Task: estimate the r²SCAN result for La$_{2}$AuAl$_{6}$Ge$_{4}$ [R-3m].
Answer: volume 21.4 Å³ per atom

Task: estimate the r²SCAN result for HfTa$_{2}$Ga$_{2}$ [P4/mbm].
Answer: volume 17.2 Å³ per atom

Task: estimate the r2SCAN+rVV10 result for BaSr$_{2}$CaSb$_{2}$O [I4mm].
Answer: volume 30.8 Å³ per atom

Task: estimate the r2SCAN+U result for Sr$_{2}$La$_{2}$MgMnO$_{8}$ [P4/mmm].
Answer: volume 13.1 Å³ per atom

Task: estimate the r2SCAN+rVV10 result for AsN [C2/m].
Answer: volume 23.2 Å³ per atom

Task: estimate the r²SCAN result for Fe$_{2}$MnAl [P4/mmm].
Answer: volume 12.8 Å³ per atom

Task: estimate the r2SCAN+U result for CuRu$_{3}$O$_{12}$ [R3c].
Answer: volume 18.6 Å³ per atom

Task: estimate the r²SCAN result for FeNi8 [I4/mmm].
Answer: volume 10.6 Å³ per atom

Task: estimate the r²SCAN result for Ca2RhGe2 [C2/m].
Answer: volume 21.5 Å³ per atom

Q: What does r²SCAN give for KUO$_{2}$(NO$_{3}$)$_{3}$ [C2/c]?
A: The volume is 14.5 Å³ per atom.

Task: estimate the r2SCAN+U result for lithium titanium pyrophosphate (LiTiP$_{2}$O$_{7}$) [P2$_{1}$].
Answer: volume 12.2 Å³ per atom

Task: estimate the r2SCAN+rVV10 result for C12H8Br2HgN4 [P-1].
Answer: volume 13.1 Å³ per atom